First-principles data

When Cu on the Co site (Cu_{Co}) in A15 V3Co (1 in 8) is calculated with r2SCAN, the lattice constant a is 4.623 Å, the mean distance from the doped site to its 12 nearest neighbours is 2.612 Å and the change in volume per atom is 0.506 %.
When Hf2Ti2Se5Te3 [Pm] is calculated with r2SCAN+D3(BJ), the lattice constant a is 6.461 Å, the lattice constant b is 3.725 Å, the lattice constant c is 12.93 Å, the density is 6.566 g/cm³, the mean distance to the nearest neighbour is 2.632 Å and the β of the conventional cell is 90.90 °.
When Li on the Zn site (Li_{Zn}) (site 4 of 4) in MgZn2O3 [P3m1, #156] (1 in 16) is calculated with r2SCAN, the lattice constant a is 3.244 Å, the lattice constant c is 15.44 Å, the mean distance from the doped site to its 4 nearest neighbours is 1.987 Å and the change in volume per atom is -0.727 %.
When Ag on the In site (Ag_{In}) (site 1 of 2) in Au4In3Sb [I4/mmm, #139] (1 in 12) is calculated with r2SCAN, the lattice constant a is 5.650 Å, the lattice constant c is 11.40 Å, the mean distance from the doped site to its 6 nearest neighbours is 2.800 Å and the change in volume per atom is -0.884 %.
When Bi on the Te site (Bi_{Te}) (6-fold site) in a sheet of ordered As2S1.5Te1.5 (1 in 6) is calculated with PBEsol, the lattice constant a is 3.697 Å, the lattice constant b is 6.398 Å, the height between the outermost atoms is 7.864 Å, the mean distance from the doped site to its 6 nearest neighbours is 3.070 Å and the change in area per atom is -6.306 %.
We ran r2SCAN on KMgCuS2 [P2/c, #13] and found that its lattice constant a is 7.116 Å, its lattice constant b is 5.381 Å and its lattice constant c is 6.440 Å.
When Ca on the Ba site (Ca_{Ba}) in Ba3W2O9 [R-3c, #167] (1 in 6) is calculated with HSE06, the lattice constant a is 10.11 Å, the lattice constant c is 14.19 Å and the change in volume per atom is -0.486 %.
We ran r2SCAN on O on the N site (O_{N}) (next to 4 Sc and 2 Y) in Y2Sc5AlN8 [C2/m, #12] (1 in 16) and found that its lattice constant a is 10.10 Å, its lattice constant b is 4.606 Å, its lattice constant c is 9.174 Å, its mean distance from the doped site to its 6 nearest neighbours is 2.337 Å and its change in volume per atom is -0.394 %.
We ran r2SCAN on Be substituting for Mg (site 3 of 3) in Mg5P8 [C2/m] (1 in 20) and found that its lattice constant a is 6.368 Å, its lattice constant b is 11.12 Å, its lattice constant c is 7.003 Å and its change in volume per atom is -0.848 %.
We ran r2SCAN on Ta2V3W [R-3m, #166] and found that its lattice constant a is 5.074 Å and its lattice constant c is 12.50 Å.
We ran r2SCAN on In substituting for Hg in HgGa2S2Se2 [C2] (1 in 5) and found that its lattice constant a is 8.065 Å, its lattice constant b is 10.44 Å, its lattice constant c is 5.713 Å, its mean distance from the doped site to its 4 nearest neighbours is 2.630 Å and its change in volume per atom is 1.373 %.
When Fe on the Sn site (Fe_{Sn}) in NiAs-type PtSn [P63/mmc, #194] (1 in 16) is calculated with PBEsol, the lattice constant a is 4.102 Å, the lattice constant c is 5.439 Å, the mean distance from the doped site to its 6 nearest neighbours is 2.667 Å and the change in volume per atom is -1.057 %.
When Hg on the Na site (Hg_{Na}) in N-phase sodium metaniobate (1 in 8) is calculated with PBEsol, the lattice constant a is 5.523 Å, the lattice constant c is 13.74 Å, the mean distance from the doped site to its 6 nearest neighbours is 2.643 Å and the change in volume per atom is 1.423 %.
We ran r2SCAN on MgCd2HgTe4 [Amm2, #38] and found that its lattice constant a is 4.632 Å, its lattice constant b is 9.234 Å and its lattice constant c is 13.07 Å.
We ran r2SCAN on Ge on the Sb site (Ge_{Sb}) (site 2 of 3) in Ba2Rh3PdSb4 [C222, #21] (1 in 12) and found that its lattice constant a is 6.643 Å, its lattice constant b is 6.680 Å, its lattice constant c is 10.48 Å, its mean distance from the doped site to its 4 nearest neighbours is 2.567 Å and its change in volume per atom is -1.111 %.
We ran PBEsol on Co on the Cr site (Co_{Cr}) in CrTi2MoN4 [P3m1, #156] (1 in 4) and found that its lattice constant a is 2.828 Å, its lattice constant c is 10.65 Å, its mean distance from the doped site to its 6 nearest neighbours is 2.115 Å and its change in volume per atom is 1.033 %.
When Te on the P site (Te_{P}) (9-fold site) in Pd2P [Cmc21, #36] (12.5% Te) is calculated with PBEsol, the lattice constant a is 3.290 Å, the lattice constant b is 16.73 Å, the lattice constant c is 6.437 Å, the mean distance from the doped site to its 9 nearest neighbours is 2.694 Å and the change in volume per atom is 3.913 %.
We ran r2SCAN on La2FeSnO6 [R-3, #148] (remark: not the ground state) and found that its lattice constant a is 5.810 Å, its lattice constant c is 13.41 Å, its density is 6.966 g/cm³, its mean distance to the nearest neighbour is 2.127 Å and its shortest distance between two atoms is 2.056 Å.
When Se substituting for Te (site 3 of 6) in MgCd2Zn3Te6 [Pmm2] (1 in 12) is calculated with r2SCAN, the lattice constant a is 4.425 Å, the lattice constant b is 4.429 Å, the lattice constant c is 18.98 Å, the mean distance from the doped site to its 4 nearest neighbours is 2.526 Å and the change in volume per atom is -1.760 %.
We ran r2SCAN+D3(BJ) on Cl on the S site (Cl_{S}) (next to 3 Nb) in NbPtS4 [P-3m1, #164] (1 in 16) and found that its lattice constant a is 3.488 Å, its lattice constant c is 11.07 Å, its mean distance from the doped site to its 3 nearest neighbours is 2.681 Å and its change in volume per atom is 0.747 %.
We ran r2SCAN+D3(BJ) on Se substituting for N (next to 1 C) in CuC2N3 [Cmcm] (1 in 24) and found that its lattice constant a is 3.460 Å, its lattice constant b is 5.890 Å, its lattice constant c is 15.49 Å, its mean distance from the doped site to its nearest neighbour is 1.785 Å and its change in volume per atom is 2.433 %.
We ran r2SCAN on Nb on the Ta site (Nb_{Ta}) in Ta2Pd [Fmmm, #69] (1 in 18) and found that its lattice constant a is 3.626 Å, its lattice constant b is 4.295 Å, its lattice constant c is 12.89 Å, its mean distance from the doped site to its 12 nearest neighbours is 2.900 Å and its change in volume per atom is 0.013 %.
We ran PBEsol on Sb substituting for Sn in Ba3Pt4Sn4 [I-43m] (25% Sb) and found that its lattice constant a is 8.376 Å, its mean distance from the doped site to its 4 nearest neighbours is 2.672 Å and its change in volume per atom is -0.099 %.
We ran r2SCAN on Y on the Sc site (Y_{Sc}) (site 2 of 2) in MgSc4Ag5 [P4/mmm, #123] (1 in 16) and found that its lattice constant a is 3.399 Å, its lattice constant c is 17.13 Å, its mean distance from the doped site to its 8 nearest neighbours is 3.079 Å and its change in volume per atom is 1.008 %.